{"compound": "rhombohedral manganese tin telluride MnSnTe₃", "space_group": "R3", "method": "MACE-MPA-0 (machine-learned potential)", "remark": "doubtful: it relaxed to a cell whose proportions differ from the given one's by over 8%; without LO-TO splitting", "highest optical phonon frequency at Γ [cm^-1]": 165}
{"compound": "trigonal In₂PN", "space_group": "P3m1", "method": "MACE-MPA-0 (machine-learned potential)", "remark": "without LO-TO splitting", "highest optical phonon frequency at Γ [cm^-1]": 473}
{"compound": "cubic nickel palladium silicide NiPdSi", "space_group": "F4̄3m", "method": "PW91", "remark": "without LO-TO splitting", "highest optical phonon frequency at Γ [cm^-1]": 339}
{"compound": "tetragonal scandium barium niobium oxide ScBa₂NbO₆", "space_group": "P4/mmm", "system": "lattice fixed to that of ScPb₂NbO₆", "method": "GGA-PBEsol", "remark": "without LO-TO splitting", "highest optical phonon frequency at Γ [cm^-1]": 769}
{"compound": "PbMnI4", "space_group": "R-3m", "method": "DFT-LDA", "remark": "without LO-TO splitting", "highest optical phonon frequency at Γ [cm^-1]": 180}
{"compound": "monoclinic barium lanthanum bismuth hydride BaLaBiH₈", "space_group": "C2", "method": "MACE-MPA-0 (machine-learned potential)", "remark": "without LO-TO splitting", "highest optical phonon frequency at Γ [cm^-1]": 1187}
{"compound": "InLiO", "space_group": "P4/mmm", "system": "+1.5% biaxial strain in the (001) plane", "method": "GGA-PBE", "remark": "without LO-TO splitting", "highest optical phonon frequency at Γ [cm^-1]": 353}
{"compound": "fluorite-type platinum dialuminide", "space_group": "Fm3̄m", "system": "+2% biaxial strain in (001), no Poisson relaxation", "method": "MACE-MPA-0 (machine-learned potential)", "remark": "without LO-TO splitting", "highest optical phonon frequency at Γ [cm^-1]": 269}